First-principles data

BaCu9Sn4 [I4/mcm, no. 140]; r2SCAN; bulk modulus: 100 GPa
C10H18CdO9 [C2/c, no. 15]; r²SCAN+rVV10; electron m* (∥ b): 1.6 mₑ; electron effective mass me* along the a direction: 2.1 mₑ; electron effective mass perpendicular to the ab plane: 14 mₑ
Na5CoO2Te [P4/mmm]; r2SCAN; DOS effective mass md* of the conduction band: 1.2 mₑ; effective density of states in the conduction band at 300 K: 3.5e+19 cm⁻³; energy of the next same-spin conduction band above the lowest conduction band: 0.07 eV; effective mass (holes): 31 mₑ; m*_DOS,h: 16 mₑ; effective density of states in the valence band at 300 K: 1.6e+21 cm⁻³
Ca2ScHfSb4 [P2/m, no. 10]; r²SCAN+rVV10; imaginary part of the interband dielectric function at 0.5 eV: 18; imaginary part of the interband dielectric function at 0.75 eV: 14; imaginary part of the interband dielectric function at 1 eV: 13; imaginary part of the interband dielectric function at 1.25 eV: 17; imaginary part of the interband dielectric function at 1.5 eV: 14; imaginary part of the interband dielectric function at 2 eV: 11
KMgScTe3 [P21/m]; r²SCAN+rVV10; mean net atomic charge of K from Bader analysis: 0.82 e; mean net atomic charge of Mg from Bader analysis: 1.59 e; mean net atomic charge of Sc from Bader analysis: 1.71 e; mean net atomic charge of Te from Bader analysis: -1.37 e
Ba6Pb2NF [Fm-3m, no. 225]; r²SCAN+rVV10; 400–700 nm absorption cross section per volume of a sphere in water in the small-particle limit: 16 μm²/μm³; 700–1350 nm absorption cross section per volume of a sphere in water in the small-particle limit: 5.4 μm²/μm³
Ca2AuAl3 [P63/mmc]; r2SCAN; volume per atom: 20.5 A^3/atom
antifluorite Li2Te [Fm-3m, no. 225]; r2SCAN; bulk/shear modulus ratio: 1.34; longitudinal speed of sound: 3.96 km s⁻¹; vt: 2.42 km s⁻¹; average sound velocity: 2.67 km s⁻¹; Debye temp.: 280 K; κ_min: 0.60 W/m·K
Ti2NiB2 [Cmmm]; r2SCAN; elastic constant C11: 467 GPa; elastic constant C12: 73.0 GPa; elastic constant C13: 138 GPa; elastic constant C22: 409 GPa; elastic constant C23: 135 GPa; elastic constant C33: 356 GPa
ScFe3Si2 [P6/mmm, no. 191]; r2SCAN; nearest-neighbour Fe–Si distance: 2.37 Å; nearest-neighbour Sc–Si distance: 2.86 Å
Hf2VAuC [P4/mmm, no. 123]; r2SCAN; largest spin magnetic moment in an atom-centered sphere: 1.20 μ_B
BaLaCuTe2S [Cmcm, no. 63]; r²SCAN+rVV10; principal component of the electric field gradient at the barium site: 0.68 ×10²¹ V/m²; EFG asymmetry parameter η at the Ba site: 0.65; unsigned quadrupole coupling constant (QCC) of Ba: 3.89 MHz; highest nuclear quadrupole resonance frequency of barium: 2.08 MHz; principal component of the electric field gradient at the lanthanum site: -5.40 ×10²¹ V/m²; EFG asymmetry parameter η at the La site: 0.02
Y5IrCu4 [P4/mmm, no. 123]; r2SCAN; calculated band gap Eg: 0.00 eV
CaLa3Ir8 [R3m, no. 160]; r2SCAN; mean net atomic charge of Ca from Bader analysis: 1.37 e; mean net atomic charge of La from Bader analysis: 1.50 e; mean net atomic charge of Ir from Bader analysis: -0.73 e
TiPtBi [R-3m]; r²SCAN+rVV10; imaginary part of the interband dielectric function at 0.5 eV: 12; imaginary part of the interband dielectric function at 0.75 eV: 15; imaginary part of the interband dielectric function at 1 eV: 18; imaginary part of the interband dielectric function at 1.25 eV: 15; imaginary part of the interband dielectric function at 1.5 eV: 17; imaginary part of the interband dielectric function at 2 eV: 25
FeAs2O4 [P4_2/mbc, no. 135]; r²SCAN+U; mean net atomic charge of Fe from Bader analysis: 1.50 e; mean net atomic charge of As from Bader analysis: 1.78 e; mean net atomic charge of O from Bader analysis: -1.27 e
Sc2AgZn3 [Pmm2, no. 25]; r2SCAN; mean net atomic charge of Sc from Bader analysis: 1.54 e; mean net atomic charge of Ag from Bader analysis: -1.06 e; mean net atomic charge of Zn from Bader analysis: -0.67 e
Ga2ZrBr4Cl2 [C2/m]; r²SCAN+rVV10; unsigned quadrupole coupling constant (QCC) of Zr: 20.7 MHz; highest nuclear quadrupole resonance frequency of zirconium: 6.10 MHz; principal component of the electric field gradient at the bromine site: -10.7 ×10²¹ V/m²; EFG asymmetry parameter η at the Br site: 0.34; unsigned quadrupole coupling constant (QCC) of Br: 80.1 MHz; highest nuclear quadrupole resonance frequency of bromine: 40.8 MHz
Ba2SnSbO6 [Fm-3m, no. 225]; r2SCAN; imaginary part of the interband dielectric function at 3 eV: 0.09; imaginary part of the interband dielectric function at 5 eV: 1.2
YAg6Zn6 [Immm, no. 71]; r2SCAN; width of the hyperbolic frequency range: 0.00 eV; average interband ε₂ between 800 and 2500 nm: 59
MnFeCoGa [Pmmm, no. 47]; r2SCAN; average Bader volume per Mn atom: 11.3 Å3; average Bader volume per Fe atom: 12.1 Å3; average Bader volume per Co atom: 12.6 Å3; average Bader volume per Ga atom: 13.6 Å3
PtAs [P-3m1]; r2SCAN; 400–700 nm absorption cross section per volume of a sphere in water in the small-particle limit: 15 μm²/μm³; 700–1350 nm absorption cross section per volume of a sphere in water in the small-particle limit: 5.7 μm²/μm³
Ta3SiN [Cmcm, no. 63]; r2SCAN; mean net atomic charge of Ta from Bader analysis: 1.09 e; mean net atomic charge of Si from Bader analysis: -1.42 e; mean net atomic charge of N from Bader analysis: -1.83 e
β′-LiNiPO4; r²SCAN+U; principal component of the electric field gradient at the lithium site: -0.24 ×10²¹ V/m²; EFG asymmetry parameter η at the Li site: 0.04; unsigned quadrupole coupling constant (QCC) of Li: 0.233 MHz; highest nuclear quadrupole resonance frequency of lithium: 0.117 MHz; principal component of the electric field gradient at the nickel site: -4.01 ×10²¹ V/m²; EFG asymmetry parameter η at the Ni site: 0.10